We ran r2SCAN on nickel monoaluminide (Pm-3m) (stretched along [100] with all other stress components relaxed to a constant 2 GPa hydrostatic tension, stress and strain in excess of their hydrostatic values) and found that its length of the most stretched Ni–Ni bond at 12.5% tensile strain is 3.230 angstrom, its length of the most stretched Ni–Ni bond at 15% tensile strain is 3.302 angstrom, its length of the most stretched Ni–Ni bond at 17.5% tensile strain is 3.374 angstrom, its length of the most stretched Ni–Ni bond at 20% tensile strain is 3.446 angstrom, its length of the most stretched Ni–Ni bond at 22.5% tensile strain is 3.517 angstrom and its length of the most stretched Ni–Ni bond at 25% tensile strain is 3.589 angstrom.
We ran LAK on r2SCAN geometries on a Zn atom (bonded to 4 O; 2.64 Å from the defect) at interstitial H (charge -1; as a hydroxyl; nearest metals Zn at 2.4 Å, Zn at 2.4 Å, Zn at 2.5 Å, Zn at 2.6 Å and Zn at 2.6 Å) in non-crystalline In-Zn oxide of metal composition In:Zn = 1:5 (remark: such values missed their lab check; a learned potential made the glass; it may ionize in a larger cell; metals trap two of the electrons, and in HSE06 such forms are almost never as stable as charge +1; includes a lasting rearrangement of the glass; the sign means little, as η is near 1) and found that its ⁶⁷Zn C_Q is 21.6 MHz.
When an ordered monolayer of the thiol C18H38S (R-SH → RS* + ½ H2, R = octadecyl) on W(110) (clean surface) is calculated with BEEF-vdW on rev-vdW-DF2 geometries (remark: this kind of calculation missed its lab check), the surface coverage that minimizes the energy per molecule (out of 3.54, 4.04 and 4.72) is 3.54 molecules/nm².
When a free-standing 1.11 nm thick (001) film of Al3Hf (I4/mmm) (D022 structure, 5 atomic layers, both faces Al-terminated, 300 K, current along [010]) is calculated with PBEsol on rescaled r2SCAN geometries (remark: not checked against measurements), the width-normalised Sharvin conductance G_Sh/W is 6.64 G₀/nm, the specific ballistic conductance G_b/A is 0.466 ×10¹⁵ S/m², the (G_bal/A)/(G_bal/A)_bulk is 0.894 and the σ/σ_bulk in the constant relaxation time approximation with τ = τ_bulk is 0.700.
When an O atom (bonded to 1 In and 2 Ga; to 3 In and 1 Ga without the defect; 1.88 Å from the defect) at an O vacancy (charge +2; the missing O was bonded to 2 In and 2 Ga; nearest metals Ga at 2.0 Å, Ga at 2.1 Å, In at 2.6 Å, In at 2.7 Å and In at 3.6 Å) in non-crystalline In-Ga oxide of metal composition In:Ga = 3:1 is calculated with LAK on r2SCAN geometries (remark: such values missed their lab check; a learned potential made the glass), the ¹⁷O quadrupole coupling constant (C_Q) is 5.53 MHz.
When an In atom (neighbours O at 2.10, 2.13, 2.13 and 2.16 Å; H at 1.89 Å; nearest metal In at 3.25 Å; 1.89 Å from the defect) at an O vacancy holding one H (charge -1; as H on metal; the missing O was bonded to 3 In; nearest metals In at 1.8 Å, In at 2.3 Å, In at 2.5 Å, Zn at 2.9 Å and Ga at 3.0 Å) in amorphous In-Ga-Zn oxide (In:Ga:Zn = 2:3:1) is calculated with HSE06 on r2SCAN geometries (remark: such values missed their lab check, which had only other elements; a learned potential made the glass; metals trap two of the electrons, and in HSE06 such forms are almost never as stable as charge +1), the QCC C_Q for In-115 is 198 MHz and the asymmetry η_Q of the quadrupole coupling tensor is 0.45.
When a surface O atom (bonded to 2 Zr, and to Hf of the adsorbate; 0.3 Å below the adsorbate-free surface's top heavy atom) beside the adsorbed product of the step O-Hf(NEtMe)3* + H2O → O-Hf(NEtMe)2(OH)* + HNEtMe (earlier: Hf(NEtMe)4 binds at O-H and loses NEtMe as HNEtMe) on OH-terminated m-ZrO2(001) (7.5 bridging OH nm⁻²) (areal coverage of 0.93 per square nanometer) is calculated with HSE06 ΔSCF on r2SCAN+rVV10 geometries (remark: its lab check passed, but had no case like this; the product may have lower forms), the O 1s binding energy (referenced to the vacuum level of the adsorbate-free surface, calibrated to one measured line) is 535.10 eV and the ΔBE(O 1s) vs. the substrate peak is 0.05 eV.
We ran r2SCAN+rVV10 on the O interstitial near the amorphous SiO2/monolayer MoS2 interface (0.2 Å into the monolayer MoS2 from interface 1, bonded to 1 S at charge 0, bonded to 1 S at charge -2) (remark: one site in one model; shallow levels aren't counted) and found that its charge state stable throughout the bandgap of single-layer MoS2 is 0.00 e.
We ran r2SCAN on the (P(N) + N(i)) complex in wurtzite gallium mononitride (charge 0, Cs symmetry, atom: the defect's P, with 1 N and 4 Ga as neighbours) and found that its maximum eigenvalue of the atom's 3×3 on-site Hessian block (all other atoms frozen) is 44.8 eV/Å², its self-force constant along the middle principal axis with the rest of the lattice frozen is 29.9 eV/Å² and its minimum principal value of the onsite force-constant tensor Φ_ii (all other atoms clamped) is 3.62 eV/Å².
We ran r2SCAN+rVV10 on a loss peak (mostly the Ge-H stretch of GeH bonded to Ge and two Si) in the infrared difference spectrum (after less before, reacting groups only, field normal to the surface, 20 cm-1 line width) of the step Br* + H* → HBr(g) (at the two atoms of one dimer (Ge-Br and Ge-H)) on otherwise H-passivated Si(001)-(2×1) surface (A_cell = 2.4 nm²) (remark: the product may have lower forms) and found that its harmonic frequency is 2087 cm⁻¹.
We ran HSE06 on an As vacancy near the interface of pseudomorphic Al0.25Ga0.75As on GaAs(001) (GaAs side of interface 1, depth 6.4 Å, 4 Ga first neighbours) (remark: one site in one model; a metastable level; the defect moves or rebonds away from this site; not converged with the cell's size; this method missed its lab check) and found that its ε(-1/-2) − E_VBM, GaAs is 1.19 eV, its CTL (-1/-2) depth below the GaAs CBM is 0.06 eV, its ε(-1/-2) − E_VBM, Al0.25Ga0.75As is 1.32 eV, its CTL (-1/-2) depth below the Al0.25Ga0.75As CBM is 0.25 eV, its ε(-2/-3) − E_VBM, GaAs is 0.72 eV and its CTL (-2/-3) depth below the GaAs CBM is 0.53 eV.
We ran HISS on interstitial O in amorphous In-Ga oxide (In:Ga = 1:5) (at a site where it rests at charge 0 as a peroxide ion, with O bonded to Ga at 1.87 Å, Ga at 2.12 Å, and O bonded to Ga at 1.89 Å) (remark: a learned potential made the glass; not checked against measurements, and a related check on crystals missed; a single hole may be bound too weakly; one site in one model; includes a lasting rearrangement of the glass) and found that its effective U parameter (correlation energy) is -0.70 eV.
We ran HSE06 on r2SCAN geometries on In-site Cu at a perfect (undissociated) screw dislocation in indium monophosphide (F-43m) (Burgers vector 1/2⟨110⟩, line along ⟨110⟩, core structure: glide set, reconstructed with a double period, one defect per 16.7 Å of line) (remark: the same calculation in r2SCAN missed its lab check in Si) and found that its defect–dislocation binding energy at E_F = E_V + 0.55 eV, positive for attraction is 1.86 eV and its defect–dislocation binding energy at E_F = E_V + 1.25 eV, positive for attraction is 0.56 eV.
When (0001) cleavage with Y replacing Ru atoms at the fracture plane in elemental ruthenium (P6_3/mmc) (3.95 Y atoms/nm² (1 per 4 primitive surface cells), charge-neutral supercell, cleaved between atomic layers 2.13 Å apart) is calculated with r2SCAN+rVV10 on r2SCAN geometries (remark: not checked against measurements), the relaxed work of separation W_sep (both surfaces combined) is 4.72 J/m2.
When the point defect Hg(Al) in alpha-aluminum(III) oxide (R-3c) (spin-polarized, total moment 1 μB at charge state +2 and 2 μB at charge state +1) is calculated with r2SCAN (remark: one charge would lose its carrier to a band; such values missed their lab check), the effective vibrational energy ħΩ of the charge +2 state along the +2/+1 configuration coordinate is 35 meV, the reorganization energy in charge state +1, from the optimized geometry of charge state +2 is 0.81 eV, the HR factor, q = +1, starting at the q = +2 geometry is 14, the effective vibrational energy ħΩ of the charge +1 state along the +2/+1 configuration coordinate is 41 meV and the 0 K emission peak width (FWHM) for capture of a CBM electron by the +2 charge state is 0.60 eV.
We ran RPBE on r2SCAN geometries on titanium diffusing by the vacancy mechanism in Mo3Al (Pm-3n) (substitutional on the Mo site, paired with a Mo vacancy, chemical potentials limited by the elemental phases or spontaneous vacancy formation, competing compounds neglected) (remark: the same calculation in r2SCAN missed its lab check; an upper bound; diffusion in real samples may be far faster) and found that its Q with thermal equilibrium vacancies (Mo-rich limit) is 6.24 eV and its Q with thermal equilibrium vacancies (Al-rich limit) is 5.93 eV.
When the point defect Mn(Ti) in macedonite (lead(II) titanate) is calculated with DD-RSH-CAM (remark: this charge state isn't settled), the minimum Mn–O interatomic distance in charge state +3 is 1.79 angstrom, the off-centre displacement of the Mn atom at charge +3 is 0.48 angstrom, the minimum Mn–O interatomic distance in charge state 0 is 1.76 angstrom, the off-centre displacement of the Mn atom at charge 0 is 0.15 angstrom, the minimum Mn–O interatomic distance in charge state -1 is 1.96 angstrom and the off-centre displacement of the Mn atom at charge -1 is 0.06 angstrom.
We ran r2SCAN+rVV10 on the O interstitial near the amorphous Al2O3/monolayer MoS2 interface (site 2.1 Å deep on the a-Al2O3 side of interface 1, coordination 1 Al + 1 O for q = +2, 2 Al + 1 H for q = -2) (remark: one site in one model; a metastable level in HSE06; the defect moves or rebonds away from this site; the same calculation in HSE06 missed its lab check) and found that its defect level (0/-1) above the valence band edge of monolayer MoS2 is 1.05 eV.
We ran RPBE//rev-vdW-DF2 on the reaction SiH3Br* → SiH2Br* + H* on Sc/Si-terminated ScSi(010) (axes c < a < b) (remark: not checked against measurements; a bond is so stretched that an adsorbate may be little more than its pieces) and found that its reaction energy E_rxn, non-interacting separate adsorbates is -0.60 eV.
When an In atom (with a share of the trapped electrons; neighbours O at 2.14, 2.17, 2.21 and 2.39 Å; H at 2.30 Å; nearest metal Zn at 2.88 Å; 1.89 Å from the defect) at an O vacancy with one H 2.6 Å away (charge -1; as H on metal; the missing O was bonded to 2 In and 2 Zn; the metals nearest to the vacant site are Zn at 1.6 Å, In at 1.9 Å, In at 2.1 Å, Zn at 2.5 Å and Zn at 3.5 Å) in non-crystalline In–Ga–Zn oxide with [In]:[Ga]:[Zn] = 2:1:1 is calculated with HSE06 ΔSCF on r2SCAN geometries (remark: not checked against measurements; a learned potential made the glass; metals trap two of the electrons, and in HSE06 such forms are almost never as stable as charge +1; without the cell's charged background, about 0.2 eV higher per unit of positive charge), the In 3d chemical shift in binding energy, referenced to the average of all In sites in the defect-free film is 0.02 eV.
When Y/Mo co-substituted Pca2₁ HfO2 (Y on 6.25% of cation sites, Mo on 3.12% of cation sites) (stress-free, one SQS (Hf29Y2MoO64), homogeneous switching, polar layers become spacers and spacers become polar) is calculated with r2SCAN+rVV10 (remark: not checked against measurements), the energy of the polarization-reversed state with respect to the starting state, for a fixed dopant arrangement is 1.6 meV per formula unit and the half the switched polarization along c is 53.5 μC cm⁻².
When SrF2 (Fm-3m) (fluorite-type structure, in shear on (001) along [100], other stresses relaxed) is calculated with r2SCAN (remark: past the first instability in r2SCAN), the strain energy at 49% shear strain is 352.8 meV atom⁻¹.
When the point defect Sc(B) in boron nitride (F-43m) (Δμ_i = 0 for all elements, relative to the elemental phases) is calculated with r2SCAN with HSE06 band edges (remark: not converged with the cell's size; not checked against measurements), the formation energy with the Fermi level at midgap is 5.85 eV and the thermodynamically stable charge state at E_F = E_VBM + E_g/2 is 0.00 e.
When SiH2Cl on Si-terminated tetragonal MoSi2(112) with 8.1 preadsorbed Cl atoms per nm² (lateral cell area: 1.24 nm²) is calculated with rev-vdW-DF2 (remark: this method missed its lab check on clean surfaces; the surface itself rearranges; the layer rearranges into a higher form than its reference, and a lower one may exist; the layer has a lower arrangement that the search missed; may include a further rebuilding of the surface), the ΔE_form with SiH4, HCl and H2 gases as the energy reference is -0.45 eV.